{"formula": "Mg3Ta8Os3Ir5Al3Sn5", "sg": "R3m, no. 160", "xc": "r²SCAN", "ΔE_f [eV per atom]": -0.5}
{"formula": "AgAl3(0001)", "sg": "P63/mmc, no. 194", "xc": "r2SCAN+rVV10", "remark": "perhaps lowered by a distortion", "surface energy σ [J/m²]": 0.7}
{"formula": "Ca7Y5Os4O24", "sg": "P1, no. 1", "xc": "r2SCANh", "largest atomic magnetic moment [μ_B]": 1.43, "μ_0M_s [T]": 0.02, "energy of the lowest non-ferromagnetic order relative to the ferromagnetic state [meV per magnetic atom]": -15}
{"formula": "ZnGa6ON6(12-30)", "sg": "P63, no. 173", "xc": "r²SCAN", "surface energy σ [J/m²]": 1.7}